Q: What does r2SCAN+D3(BJ) give for Y substituting for Ba in BaZrO3 [I4/mcm] (1 in 8)?
A: The energy of substitution is 1.69 eV.

Task: estimate the DFT-PBEsol result for the (100) surface of ZrAu3 [Pmmn] (9.6 Å film).
Answer: E_vac − E_F 4.68 eV

Q: What does HISS give for a Mg3Y2Co2(100) slab [#65] (9.3 Å film)?
A: The E_vac − E_F is 3.32 eV.

Task: estimate the DFT-PBEsol result for the (11-20) surface of Hf4AlC2Se [P-6m2] (8.3 Å film).
Answer: electronic DOS in a window of about ±0.2 eV centered on the Fermi energy 0.558 states/eV per atom

Task: estimate the r2SCAN+D3(BJ) result for the (100) surface of Ca2MgAsSb [Cmc21] (6.6 Å film).
Answer: ionisation energy 3.95 eV

Q: What does DFT-PBEsol give for a ScRuNiZn(110) slab [#216] (4.3 Å film)?
A: The E_vac − E_F is 3.54 eV.

Q: What does DFT (LDA) give for Mg3Ag4Al [#166]?
A: The electronic DOS in a window of about ±0.4 eV centered on the Fermi energy is 0.268 states/eV per atom.

Q: What does DFT-PBEsol give for a Pb6S5Te(110) slab [#10] (11.0 Å film)?
A: The EA is 4.13 eV.

Task: estimate the rev-vdW-DF2 result for the (11-20) surface of Ba3Sr [P-6m2] (6.4 Å film).
Answer: electronic DOS in a window of about ±0.2 eV centered on the Fermi energy 1.805 states/eV per atom

Task: estimate the MS-B86bl result for a MgZrSb2(10-10) slab [#164] (14.1 Å film).
Answer: E_vac − E_F 4.63 eV

Task: estimate the DFT-r2SCAN result for AuCu3 [#139].
Answer: electronic DOS in a window of about ±0.4 eV centered on the Fermi energy 0.285 states/eV per atom

Q: What does DFT-r2SCAN give for a VRhNiZn(110) slab [#99] (5.7 Å film)?
A: The average nearest-neighbor distance is 2.451 Å, the z_max − z_min of the slab's atomic positions is 4.145 Å and the min. internuclear distance is 2.388 Å.

Q: What does HSE03 give for a NiSn4(100) slab [#125] (12.5 Å film)?
A: The E_vac − E_F is 4.20 eV.

Q: What does HSE03 give for the (100) surface of Ba2AgSbO6 [I4/m] (11.2 Å film)?
A: The ionisation energy is 6.41 eV.

Task: estimate the DFT-PBEsol result for a ZrPtGe(11-20) slab [#186] (4.3 Å film).
Answer: E_vac − E_F 4.55 eV

Q: What does MACE-MPA-0 (machine-learned potential) give for a ScTaN2(11-20) slab [#194] (4.6 Å film)?
A: The surface energy is 2.41 J m⁻².

Task: estimate the DFT-PBEsol result for an AgGa2AsSe2(100) slab [#119] (10.0 Å film).
Answer: surface energy 0.48 J m⁻²

Q: What does DFT-r2SCAN give for neutral O_i in Ag3PSe4 [#218] (32-atom cell, from the pure elements)?
A: The formation energy E_f is 1.13 eV.

Task: estimate the vdW-DF result for Mg14CoGe13O42 [#146].
Answer: maximum atom-resolved spin moment 0.821 Bohr magnetons

Task: estimate the PET-OMAD-S (machine-learned potential) result for HfZr2TiSi8 [#38].
Answer: shear modulus (VRH average) 93.21 GPa, VRH Young's modulus 225.5 GPa and Poisson's ratio from the Hill-averaged bulk and shear moduli 0.210

Task: estimate the DFT-r2SCAN result for neutral He_i in MgTlO6I [#149] (27-atom cell).
Answer: greatest distance moved by any host atom 0.059 Å

Q: What does DFT-r2SCAN give for Ti2Ru3BiSb [#8] (remark: doubtful)?
A: The average electron effective mass is 0.69 mₑ.

Task: estimate the TM result for In_Sn in MgGa2SnN4 [#121] (1 in 4).
Answer: calculated E_LUMO − E_HOMO 0.000 eV

Task: estimate the DFT-r2SCAN result for Sc substituting for Hf (site 4 of 4) in Hf7TiC8 [C2/m] (7.14% Sc).
Answer: electronic DOS in a window of about ±0.4 eV centered on the Fermi energy 0.151 states/eV per atom

Q: What does DFT-HSE06 give for V4MoIr5 [#123] (remark: doubtful: it includes the strain energy of another functional's geometry)?
A: The E_f is -0.53 eV/atom.

Q: What does vdW-DF-C09 give for a MgLa2Cu2(101) slab [#127] (7.0 Å film)?
A: The electronic DOS in a window of about ±0.2 eV centered on the Fermi energy is 1.097 states/eV per atom.

Q: What does WC give for Mg_Zn in BaZnPb [#194] (1 in 8)?
A: The calculated E_LUMO − E_HOMO is 0.000 eV.

Task: estimate the DFT-r2SCAN result for a neutral In vacancy in a sheet of InGa3Se4 (32-atom cell) (remark: doubtful).
Answer: EA 5.98 eV

Q: What does DFT-r2SCAN give for RuAgCu2 [#156] (remark: doubtful)?
A: The magnetic moment per atom is 0.28 Bohr magnetons per atom.

Q: What does DFT-PBEsol give for AuCu4 [#71]?
A: The electronic DOS in a window of about ±0.4 eV centered on the Fermi energy is 0.297 states/eV per atom.

Task: estimate the DFT-HSE06 result for Mg2CdZn4O7 [#160].
Answer: a 3.266 Å and unit cell dimension c 56.65 Å

Q: What does DFT-PBEsol give for the (010) surface of YRh2Bi2 [Pmmn] (7.1 Å film)?
A: The surface energy is 0.94 J m⁻².